Ta(N(CH3)2)2 adsorbed on Al-terminated Al3Ta(110) by optB88-vdW//rev-vdW-DF2 (remark: the same calculation in rev-vdW-DF2 missed its lab check) => formation energy referenced to solid Ta and gas-phase CH$_4$, NH$_3$ and H$_2$ 2.51 eV
the Ir adatom on fcc Ir(110), ideal cut by RPBE (remark: not checked against measurements) => ΔE$_f$ (bulk reference) 0.55 eV
ScHCl2 adsorbed on Al/Sc-terminated Al3Sc(111) by rev-vdW-DF2 (remark: this method missed its lab check) => reaction energy of formation from solid scandium, gaseous HCl and gaseous H$_2$ -5.23 eV
cyclo-C(C)CCCCHCH adsorption structure on Ru(10$\bar{1}$5) by RPBE//rev-vdW-DF2 (remark: the same calculation in rev-vdW-DF2 missed its lab check) => ΔE$_{form}$ (ref. CH$_4$(g) and H$_2$(g)) 10.41 eV
O-site F in amorphous Ga-Zn mixed oxide ([Ga]:[Zn] = 5:1), at an O site originally bonded to Ga at 1.83 Å, Ga at 1.86 Å, Ga at 1.93 Å, Fermi level at the conduction band minimum, against ½F2 and ½O2 by HSE06 (relaxed in HSE06) (remark: a learned potential made the glass; not checked against measurements; one site in one model; the ion has left its site, so it's more like an interstitial near a neutral vacancy) => charged-state formation energy (q = -1) 0.95 eV
interstitial O in amorphous In-Ga-Zn-O with an In:Ga:Zn atomic ratio of 1:4:1, at a site where it rests at charge 0 as a peroxide ion, with O bonded to Ga at 1.91 Å, Zn at 1.94 Å, and O bonded to Ga at 1.86 Å, In at 2.26 Å, Fermi level at the conduction band minimum, against ½O2 by HSE06 (remark: a learned potential made the glass; not checked against measurements, and a related check on crystals missed; one site in one model) => charged-state formation energy (q = -2) -1.45 eV
TaH adsorbed on the N termination of epsilon-TaN(10$\bar{1}$1) by RPBE//rev-vdW-DF2 (remark: the same calculation in rev-vdW-DF2 missed its lab check) => energy of formation from Ta(s) and H$_2$(g) 0.71 eV
SiH$_3$SiHSiH$_3$ adsorbed on the Si-terminated TiSi(210) surface (b < c < a) by r2SCAN+rVV10//rev-vdW-DF2 (remark: the same calculation in rev-vdW-DF2 missed its lab check) => ΔE$_{form}$ (ref. SiH$_4$(g) and H$_2$(g)) -2.13 eV
O-vacancy defect near the interface of an amorphous SiO$_2$ film on amorphous InGaZnO$_4$, 5.3 Å into the amorphous InGaZnO4 from interface 2, at a site bonded to 2 In + 2 Zn, Fermi level at the VBM of amorphous InGaZnO4, against O2 molecules by r2SCAN (remark: one site in one model; not converged with the cell's size; a lower structure may be missing; not checked against measurements) => ΔH$_f$ (q = +2) -0.61 eV
Ti(N(CH3)2)2Cl adsorbed on Si-terminated C49-TiSi2(021) (axes a < c < b) by rev-vdW-DF2 (remark: this method missed its lab check) => formation energy w.r.t. Ti(s) + CH$_4$(g) + NH$_3$(g) + HCl(g) + H$_2$(g) -0.55 eV
interstitial H near the interface of SiO2 on Si(001) under 1.5% biaxial compression, 8.3 Å into the Si from interface 1, bonded to 2 Si at charge +1, bonded to 1 Si at charge -1, Fermi level at the VBM of Si, against H2 molecules by r2SCAN (remark: one site in one model; not checked against measurements) => ΔH$_f$ (q = +1) 1.20 eV, ΔH$_f$ (q = 0) 1.69 eV, ΔH$_f$ (q = -1) 2.09 eV
cyclo-BBB adsorption structure on Mo(110) by RPBE//rev-vdW-DF2 (remark: the same calculation in rev-vdW-DF2 missed its lab check) => ΔE$_{form}$ (ref. BH$_3$(g) and H$_2$(g)) -2.33 eV
water interstitial (H2O or 2 OH) in amorphous In-Ga-Zn oxide of atomic ratio In:Ga:Zn = 1:1:2, at a site beside a void where it rests at charge 0 as two hydroxyls, with O bonded to Zn at 1.94 Å, Zn at 2.00 Å, In at 2.35 Å, and O bonded to Zn at 2.05 Å, In at 2.21 Å, Fermi level at the conduction band minimum, against water vapour by DD-PBE0 (remark: a learned potential made the glass; not checked against measurements, and a related check on crystals missed; without dispersion; one site in one model; includes a lasting rearrangement of the glass) => charged-state formation energy (q = 0) -1.48 eV
BH adsorbate on Cu(111) by r2SCAN+rVV10//rev-vdW-DF2 (remark: the same calculation in rev-vdW-DF2 missed its lab check) => ΔE$_{form}$ (ref. BH$_3$(g) and H$_2$(g)) -0.39 eV
V_Si near the fully strained Si$_{0.5}$Ge$_{0.5}$/Si(001) heterointerface, 7.7 Å into the Si0.5Ge0.5 from interface 1, at a site bonded to 2 Ge + 2 Si, Fermi level at the VBM of Si0.5Ge0.5, against Si by HISS (remark: one site in one model; not checked against measurements) => ΔH$_f$ (q = 0) 3.70 eV, ΔH$_f$ (q = -1) 4.24 eV, ΔH$_f$ (q = -2) 5.20 eV
O-site Cl in amorphous Ga-Zn mixed oxide ([Ga]:[Zn] = 1:1), at an O site originally bonded to Ga at 1.83 Å, Ga at 1.88 Å, Zn at 1.99 Å, Fermi level at the conduction band minimum, against ½Cl2 and ½O2 by DD-PBE0 (remark: a learned potential made the glass; not checked against measurements; one site in one model) => charged-state formation energy (q = -1) 2.29 eV